Calculated properties

| Formula | System | Theory | Remark | Result |
|---|---|---|---|---|
| bixbyite yttrium oxide | complex formed by Ge at the Y position and Ca at the Y position, charge +2, spin 1, on the Y site with 6 O at a mean 2.28 Å and the Y site with 6 O at a mean 2.28 Å, about C1 symmetry, nucleus: O with 3 Y at 2.25 to 2.35 Å, 4.65 Å from the atom with the most spin | PBEsol on HSE06 geometries | - | isotropic ¹⁷O hyperfine coupling a -11.0 MHz; axial ¹⁷O hyperfine coupling b (A∥ = a + 2b) -43.4 MHz; quadrupole coupling eQVzz/h of ¹⁷O -9.97 MHz; net spin on the atom (in its Voronoi cell) 0.595 electrons |
| Co(CH3C(O)CC(CH3)O)(acac)2 adsorbed on Co/Si-terminated CoSi2(110) | acac: acetylacetonate | rev-vdW-DF2 | this method missed its lab check; some starts fell apart, so it may be short-lived | formation energy (against Co(s), CH4(g), H2O(g) and H2(g)) 13.23 eV |
| diamond (Fd-3m) with As on 0.781% of the C sites (1.4×10²¹ cm⁻³) | periodic array of neutral dopants, at the undoped r2SCAN lattice, no spin-orbit coupling | TASK on r²SCAN geometries | not checked against measurements | Fermi level above the conduction band edge (undoped host with as many electrons in jellium) 0.284 eV |
| a-GaZnO (Ga:Zn = 5:1) | O atom (bonded to 3 Ga at 1.86 to 1.96 Å) (the 3rd highest in coupling of 3 such), quenched sample no. 8, free of defects | r²SCAN with semicore states | such values missed their lab check; a learned potential made the glass | quadrupole coupling C_Q of ¹⁷O 3.56 MHz |
| cubic diamond (carbon) | Ru on a lattice site, charge -1, spin 1/2, about C3v symmetry, nucleus: C with 3 C at 1.49 to 1.50 Å and 1 Ru at 1.81 Å, 1.81 Å from the atom with the most spin | HSE | - | principal ¹³C hyperfine value (smallest in size) 28.5 MHz; principal ¹³C hyperfine value (middle in size) 28.5 MHz; principal ¹³C hyperfine value (largest in size) 111 MHz; core-polarization part of the isotropic ¹³C hyperfine coupling -31.2 MHz |
| SiBrCH3* dissociation to SiCH3* and Br* on C54-phase TiSi2(131) with mixed Si/Ti termination (indexed with a < b < c) | - | optB88-vdW//rev-vdW-DF2 | the same calculation in rev-vdW-DF2 missed its lab check | activation barrier from the adsorbed reactant 0.03 eV |
| gaseous CoMe(CO)4 | name: tetracarbonyl(methyl)cobalt | G0W0@ωB97X-D3(BJ)//ωB97X-D3(BJ) | not checked against measurements | binding energy of occupied level 7 (counted from the highest, with levels of like energy grouped) 16.0 eV; binding energy of occupied level 8 (counted from the highest, with levels of like energy grouped) 16.6 eV; binding energy of occupied level 9 (counted from the highest, with levels of like energy grouped) 17.0 eV; binding energy of occupied level 10 (counted from the highest, with levels of like energy grouped) 19.1 eV; binding energy of occupied level 11 (counted from the highest, with levels of like energy grouped) 19.7 eV; binding energy of occupied level 12 (counted from the highest, with levels of like energy grouped) 22.0 eV |
| a-InGaZnO (In:Ga:Zn = 3:1:2) | O atom (neighbours Ga at 1.85 Å (which has 3 O), Zn at 1.99 Å (4 O), In at 2.22 Å (6 O); 2.9 Å from the defect) at an O vacancy with one H 3.6 Å away (charge 0; as H on metal; the missing O was bonded to 3 In and 1 Ga; the metals nearest to the vacant site are Zn at 1.7 Å, Ga at 1.8 Å, In at 2.5 Å, Zn at 2.9 Å and Zn at 3.5 Å) | HSE06 on r²SCAN geometries | a learned potential made the glass; this form is never the stable one in HSE06 | net s spin on the atom (in its PAW sphere) 0.006 electrons; net p spin on the atom (in its PAW sphere) 0.052 electrons |